At the PBEsol on r2SCAN+rVV10 geometries level, a free-standing (010) film of 6 cation layers cut from monoclinic (P21/c) Hf0.5Zr0.5O2 (Hf and Zr in alternate planes, with 4 H2O taken up on each face per 27 Å² cell) (remark: not checked against measurements; some molecules are loosely bound and turn easily; sensitive to the arrangement of H) shows an absolute vacuum-level difference between the two surfaces of 1.17 eV.

At the PBEsol on r2SCAN+rVV10 geometries level, a free-standing (001) film of 6 cation layers cut from θ (C2/m) Al2O3 (indexed on a 11.8 × 2.9 × 5.6 Å cell, 2×1 cell, with 1 NH3 taken up on each face per 34 Å² cell) (remark: not checked against measurements; sensitive to the arrangement of H) shows an absolute vacuum-level difference between the two surfaces of 0.00 eV.

According to r2SCAN+rVV10, a free-standing (100) film of 6 cation layers cut from polar orthorhombic (Pca21) HfO2 (polar axis c, with 3 H2O taken up on each face per 25 Å² cell) (remark: not checked against measurements; some molecules are loosely bound and turn easily; sensitive to the arrangement of H) has an absolute vacuum-level difference between the two surfaces of 0.04 eV and an ionisation energy minus that of the adsorbate-free film (taken from the bulk valence band edge, mean of both sides) of -1.62 eV.

At the r2SCAN+rVV10 level, a free-standing (101)-oriented anatase TiO<sub>2</sub> film (I41/amd, 4 cation layers thick) (2×1 slab model with a 39 Å² cross section, 4 H<sub>2</sub>O added to each of its two faces) (remark: not checked against measurements; some molecules are loosely bound and turn easily; sensitive to the arrangement of H) shows an absolute vacuum-level difference between the two surfaces of 0.01 eV and an ionisation energy minus that of the adsorbate-free film (taken from the bulk valence band edge, mean of both sides) of -0.13 eV.

According to r2SCAN on r2SCAN+rVV10 geometries, a t-ZrO<sub>2</sub> (100) slab in vacuum (P42/nmc, 8 cation layers) (hkl in the 3.6 × 3.6 × 5.2 Å cell setting, 4 H<sub>2</sub>O/37 Å² adsorbed on each face) (remark: not checked against measurements; some molecules are loosely bound and turn easily; sensitive to the arrangement of H) has an absolute vacuum-level difference between the two surfaces of 0.01 eV.